First-principles data

methylated silica glass (SiCOH) with three Si atoms for every two methyl groups (simulation cell Si27C18O45H54), reaction Si-CH3 + H2S → Si-SH + CH4 of one molecule with one Si-CH3 bond, pre-reaction complex at one 1.83 Å Si–C bond chosen for a low-energy transition state, attacked Si bonded to 3 O and 1 C, leaving C bonded to 3 H and 1 Si at 111°, 111° and 111° to that bond by r2SCAN+rVV10 (remark: the glass is a bond-switching model) -> internuclear distance r between the attacked silicon and the leaving carbon 1.84 Å, Si–S distance (attacked atom to the molecule's S) 3.86 Å, distance of the transferred hydrogen atom from the molecule's sulfur atom 1.34 Å, distance between the leaving C and the transferred H 2.99 Å
amorphous Si36N22C28H54 (SiCN:H, [H] = 39 at.%), reaction Si-CH3 + NH3 → Si-NH2 + CH4 of one molecule with one Si-CH3 bond, pre-reaction complex at one 1.86 Å Si–C bond chosen for a low-energy transition state, attacked Si bonded to 2 N and 2 C, leaving C bonded to 3 H and 1 Si at 110°, 111° and 112° to that bond by r2SCAN+rVV10 (remark: the glass is a bond-switching model) -> internuclear distance r between the attacked silicon and the leaving carbon 1.86 Å, Si–N distance (attacked atom to the molecule's N) 4.01 Å, distance of the transferred hydrogen atom from the molecule's nitrogen atom 1.02 Å, distance between the leaving C and the transferred H 4.32 Å
hydrogen-free a-SiOC containing 9 at.% carbon (Si42C10O64 cell), reaction Si-C + NH3 → Si-NH2 + H-C of one molecule with one Si-C bond, at one 1.97 Å bond picked as typical, with the attacked Si bonded to 3 O and 1 C, and the leaving C to 4 Si at angles of 100°, 110° and 111° to the bond, with the molecule beside it, before it reacts by r2SCAN+rVV10 (remark: the glass is a bond-switching model; other bonds change too) -> internuclear distance r between the attacked silicon and the leaving carbon 1.97 Å, Si–N distance (attacked atom to the molecule's N) 4.88 Å, distance of the transferred hydrogen atom from the molecule's nitrogen atom 1.01 Å, distance between the leaving C and the transferred H 4.59 Å
amorphous SiOCN with 11 at.% H (Si40O40N18C10H14 model), reaction Si-C + HF → Si-F + H-C of one molecule with one Si-C bond, at one 1.98 Å bond picked for a low transition state, with the attacked Si bonded to 2 O, 1 N and 1 C, and the leaving C to 2 H and 2 Si at angles of 97°, 109° and 140° to the bond, with the molecule beside it, before it reacts by r2SCAN+rVV10 (remark: the glass is a bond-switching model) -> internuclear distance r between the attacked silicon and the leaving carbon 1.98 Å, Si–F distance (attacked atom to the molecule's F) 4.46 Å, distance of the transferred hydrogen atom from the molecule's fluorine atom 0.96 Å, distance between the leaving C and the transferred H 4.89 Å
amorphous SiBCN with 8 at.% H (Si28B24N54C8H10 model), reaction Si-C + H2O → Si-OH + H-C of one molecule with one Si-C bond, at one 1.97 Å bond picked for a low product, with the attacked Si bonded to 3 N and 1 C, and the leaving C to 4 Si at angles of 94°, 115° and 116° to the bond, in the product by r2SCAN+rVV10 (remark: the glass is a bond-switching model; other bonds change too; the molecule splits at another bond first) -> internuclear distance r between the attacked silicon and the leaving carbon 3.56 Å, Si–O distance (attacked atom to the molecule's O) 1.61 Å, distance of the transferred hydrogen atom from the molecule's oxygen atom 2.71 Å, distance between the leaving C and the transferred H 1.10 Å